Computed values

| Compound | Symmetry | Theory | Real part ε_1 of the complex permittivity for 633 nm light | Imaginary part of the dielectric function at 633 nm |
|---|---|---|---|---|
| monoclinic Ca₂Y₃Se₆ | #12 | r2SCAN+rVV10 | 4.7 | 0.28 |
| tetragonal Ba₂Cu₆P₅ | #139 | r2SCAN meta-GGA | -1.0 | 5.9 |
| monoclinic CaLa₂YSb₄ | #10 | r2SCAN+rVV10 | 4.8 | 7.2 |
| monoclinic CaY₅Bi₆ | #12 | r2SCAN+rVV10 | 6.1 | 9.4 |
| orthorhombic LaScNi₂Al₄ | #38 | r2SCAN meta-GGA | 0.68 | 21 |
| rhombohedral Pd₃Te₂ | #155 | r2SCAN meta-GGA | -4.0 | 16 |
| cubic Y₃SnB | #221 | r2SCAN meta-GGA | 6.6 | 17 |
| Ca2Cu3P4 | Ibam | r2SCAN meta-GGA | 8.8 | 10 |
| rhombohedral TaSb₃S₈ | #166 | r2SCAN+rVV10 | 5.5 | 3.9 |
| monoclinic Ba₂In₃Sn₂ | #12 | r2SCAN meta-GGA | 0.81 | 21 |
| monoclinic Pd₃Zn₇ | #12 | r2SCAN meta-GGA | -11 | 6.3 |
| orthorhombic Ca₂Ir₅Si₄ | #69 | r2SCAN meta-GGA | -1.7 | 14 |
| Pt2CuGe | P4/mmm | r2SCAN meta-GGA | 4.6 | 19 |
| monoclinic Y₅Br₈ | #12 | r2SCAN+rVV10 | 3.8 | 8.0 |
| orthorhombic La₃AsTe₂ | #71 | r2SCAN+rVV10 | 4.6 | 2.3 |
| tetragonal TiRh₅Si | #123 | r2SCAN meta-GGA | 6.8 | 24 |
| orthorhombic Y₂Ga₃ | #43 | r2SCAN meta-GGA | -0.99 | 21 |
| rhombohedral CaCuZnAl | #160 | r2SCAN meta-GGA | -7.7 | 8.8 |
| monoclinic SrPdGa₁₁ | #12 | r2SCAN meta-GGA | -28 | 34 |
| hexagonal SrLaPd₂Sb₂ | #194 | r2SCAN+rVV10 | 5.1 | 14 |
| ZrPd8Cu2 | C2/m | r2SCAN meta-GGA | -9.1 | 26 |
| tetragonal La₂PtCu₃Ge₄ | #115 | r2SCAN meta-GGA | 0.45 | 16 |
| orthorhombic TiNbB₄ | #71 | r2SCAN meta-GGA | -6.4 | 16 |
| orthorhombic WRu₆Al₅ | #65 | r2SCAN meta-GGA | 11 | 13 |
| monoclinic Sc₄SnAsTe₂ | #10 | r2SCAN meta-GGA | 5.3 | 11 |
| HfZnGa | P63/mmc | r2SCAN meta-GGA | 4.7 | 20 |
| rhombohedral NbBS | #166 | r2SCAN+rVV10 | 14 | 9.2 |
| cubic ZnInBi | #216 | r2SCAN+rVV10 | -15 | 23 |
| ErReB4 | Pbam | r2SCAN meta-GGA | 7.8 | 16 |
| cubic InSnF₆ | #225 | r2SCAN meta-GGA | 0.33 | 1.6 |
| monoclinic La₆Ge₂PTe₃ | #12 | r2SCAN+rVV10 | 6.6 | 5.9 |
| cubic Mg₂NiPd | #225 | r2SCAN meta-GGA | -8.4 | 14 |